First-principles data

crystal; symmetry; case; method; remark; result
rhombohedral Ni3In2PBr; R3m, #160; +1% biaxial strain parallel to (0001); r2SCAN; -; density of states within about 0.2 eV of the Fermi energy 0.421 states/eV per atom
Fe2SeTe; -; two-dimensional structure; PBE; doubtful; "density of states within about 0.2 eV of the Fermi energy 0.405 states/eV per atom; DOS spin polarization near E_F -30.11 %"
W2MoC3Si3; I4mm; -; optB88-vdW; -; density of states within about 0.2 eV of the Fermi energy 0.392 states/eV per atom
cubic Ca2As; Fm-3m, #225; -; PBE+D3; -; "density of states within about 0.2 eV of the Fermi energy 0.422 states/eV per atom; average v_F 5.264 10⁵ m/s"
delta-TiN; -; -; PBE; -; density of states within about 0.2 eV of the Fermi energy 0.425 states/eV per atom
trigonal TaGeSi; P3_212, #153; +2% biaxial strain in (11-20), no Poisson relaxation; PBE; -; "density of states within about 0.2 eV of the Fermi energy 0.403 states/eV per atom; E_strain 16.27 meV atom⁻¹; mean biaxial stress (tension positive) 7.919 GPa"
monoclinic PtPd4CoSi3; Pm, #6; under +6.75% shear between [001] and [010]; PBEsol; -; "density of states within about 0.2 eV of the Fermi energy 0.477 states/eV per atom; DOS spin polarization near E_F -40.10 %; highest spin magnetic moment among all atomic sites 0.808 Bohr magnetons; E_strain 20.50 meV atom⁻¹; shear stress component 7.056 GPa"
Ag3In; Cmmm; -; PBE; -; density of states within about 0.2 eV of the Fermi energy 0.301 states/eV per atom
orthorhombic PtSi; Pnma; +1.5% biaxial strain in the (001) plane; AM05; -; density of states within about 0.2 eV of the Fermi energy 0.239 states/eV per atom
L10 AuCu; P4/mmm; -; PBEsol; -; "density of states within about 0.2 eV of the Fermi energy 0.297 states/eV per atom; polarization-averaged intraband plasma energy 8.194 eV; ħω_p,ab 8.093 eV; c-axis Drude plasma frequency 8.392 eV; ⟨ρλ⟩ (orientational average) 8.225 10⁻¹⁶ Ω m²; in-plane ρλ product 8.044 10⁻¹⁶ Ω m²"
tetragonal HfZrIn6; I4mm, #107; -; PBEsol; -; density of states within about 0.2 eV of the Fermi energy 0.280 states/eV per atom
alpha-NiS; P6_3/mmc, #194; +2.4% biaxial strain parallel to (11-20); LDA; -; "density of states within about 0.2 eV of the Fermi energy 0.580 states/eV per atom; E_strain 7.633 meV atom⁻¹; mean biaxial stress (tension positive) 4.102 GPa"
orthorhombic Cu5AuSn2; Amm2, #38; -; PW91; -; density of states within about 0.2 eV of the Fermi energy 0.258 states/eV per atom
trigonal In2PbGeO4; P-3m1, #164; P = 4 GPa; PBE; -; density of states within about 0.2 eV of the Fermi energy 0.450 states/eV per atom
trigonal Nb2C; P-3m1, #164; -; WC; -; density of states within about 0.2 eV of the Fermi energy 0.478 states/eV per atom
orthorhombic Mn2GaB2; Cmmm, #65; -; PBE; -; "density of states within about 0.2 eV of the Fermi energy 0.595 states/eV per atom; DOS spin polarization near E_F 29.27 %; highest spin magnetic moment among all atomic sites 0.354 Bohr magnetons"
Ti5CN4; C2/m; +1.5% shear strain between [001] and [010]; LAK; -; density of states within about 0.2 eV of the Fermi energy 0.348 states/eV per atom
orthorhombic TiMo; Cmmm, #65; -0.5% biaxial strain parallel to (001); SCAN; -; "density of states within about 0.2 eV of the Fermi energy 1.167 states/eV per atom; average v_F 4.484 10⁵ m/s"
hexagonal EuPtBi; P-6m2, #187; P = 2 GPa; PBEsol; -; "density of states within about 0.2 eV of the Fermi energy 1.911 states/eV per atom; average v_F 1.186 10⁵ m/s; DOS spin polarization near E_F 86.93 %; highest spin magnetic moment among all atomic sites 6.496 Bohr magnetons"
tetragonal Sr2CuCl4I2; I4/mmm, #139; P = 3 GPa; LDA; -; density of states within about 0.2 eV of the Fermi energy 0.300 states/eV per atom
monoclinic BaSrCd4Si4; Cm, #8; +3% biaxial strain in (001), no Poisson relaxation; PBEsol; doubtful; density of states within about 0.2 eV of the Fermi energy 0.334 states/eV per atom
tetragonal Cu2As; P4/nmm, #129; -; LDA; -; density of states within about 0.2 eV of the Fermi energy 0.328 states/eV per atom
rhombohedral SnZrS2; R-3m, #166; P = 2 GPa; PBEsol; -; "density of states within about 0.2 eV of the Fermi energy 0.551 states/eV per atom; average v_F 5.519 10⁵ m/s"
L12 ZrAl3; Pm-3m, #221; -; WC; -; "density of states within about 0.2 eV of the Fermi energy 0.441 states/eV per atom; average v_F 7.490 10⁵ m/s"
rhombohedral BaLaSn2O6; R32, #155; P = 12 GPa; LAK; -; density of states within about 0.2 eV of the Fermi energy 0.105 states/eV per atom
tetragonal TaRuCoAl; P4mm, #99; P = 4 GPa; PBE; -; "density of states within about 0.2 eV of the Fermi energy 0.566 states/eV per atom; average v_F 3.353 10⁵ m/s"
orthorhombic Na2PrTe2F; Cmmm, #65; in the unit cell of Na2ScTe2F; PBE; -; "density of states within about 0.2 eV of the Fermi energy 0.981 states/eV per atom; DOS spin polarization near E_F 100 %; highest spin magnetic moment among all atomic sites 1.915 Bohr magnetons"
CdPbAsCl; P3m1; -; vdW-DF-cx; -; density of states within about 0.2 eV of the Fermi energy 0.227 states/eV per atom
In2NAs; P3m1; -1.5% biaxial strain in the (10-10) plane, other dimensions held; PBE; -; density of states within about 0.2 eV of the Fermi energy 0.184 states/eV per atom
orthorhombic Na2Zn3GeAs4; C222, #21; -; PBEsol; doubtful; density of states within about 0.2 eV of the Fermi energy 0.147 states/eV per atom
trigonal Pt3Se4Te2; P-3m1, #164; -; PBE; doubtful; density of states within about 0.2 eV of the Fermi energy 0.282 states/eV per atom
NiAs-type PtBi; -; -; r2SCAN; -; "density of states within about 0.2 eV of the Fermi energy 0.448 states/eV per atom; average v_F 9.505 10⁵ m/s"